Task: estimate the GFN1-xTB (tight binding) result for WMoSSe3 (space group Cm) (-2.4% biaxial strain in the (100) plane).
Answer: calculated Eg^dir 1.347 eV

Task: estimate the HSE result for ordered Sn0.5Ge0.5Se (space group Pmn21).
Answer: calculated Eg^dir 1.188 eV

Task: estimate the HSE06@PBE result for gamma-Sn3N4 (at 6 GPa).
Answer: calculated Eg^dir 1.871 eV
Experimentally, Sn3N4 (γ, spinel, Fd-3m) at ambient pressure has a band gap of 1.55 eV.

Task: estimate the LDA result for antifluorite Na2O (-1.2% uniaxial strain along [111]).
Answer: calculated Eg^dir 2.199 eV

Task: estimate the GGA-PBEsol result for InGaAsP (space group Cm) (-1% biaxial strain in the (010) plane).
Answer: calculated Eg^dir 0.212 eV

Task: estimate the GGA-PBE result for ordered Hg0.5Zn0.5S (space group P63mc) (on the lattice of HgZnSe2) (remark: doubtful: the gap is so narrow that the bands may be crossed or inverted).
Answer: calculated Eg^dir 0.131 eV

Q: What does HSE06@PBE give for Sr2HfZrO6 (space group P4/mmm)?
A: The calculated Eg^dir is 5.455 eV.

Task: estimate the HSE result for Al3BN4 (space group Pm).
Answer: calculated Eg^dir 5.512 eV

Task: estimate the LDA result for YAlO3 (space group R-3c).
Answer: calculated Eg^dir 5.008 eV

Q: What does optB88-vdW give for ordered Ge0.5Si0.5O2 (space group P321) (-2.4% biaxial strain in the (0001) plane)?
A: The calculated Eg^dir is 4.016 eV.

Task: estimate the r²SCAN result for NbCl4 (space group C2/m).
Answer: calculated Eg^dir 1.274 eV

Task: estimate the r²SCAN result for Sr2HfPbO6 (space group Fm-3m) (at 4.5 GPa).
Answer: calculated Eg^dir 3.529 eV

Q: What does LDA give for Si8CGe7 (space group C2)?
A: The calculated Eg^dir is 0.427 eV.

Q: What does B3LYP give for ScGaN2 (space group Pna21)?
A: The calculated Eg^dir is 4.967 eV.

Task: estimate the GLLB-SC result for Li2TaNbO6 (space group R3).
Answer: calculated Eg^dir 6.715 eV

Task: estimate the HSE06@PBE result for a sheet of MoS2 (+3.6% biaxial strain in its plane).
Answer: calculated Eg^dir 1.744 eV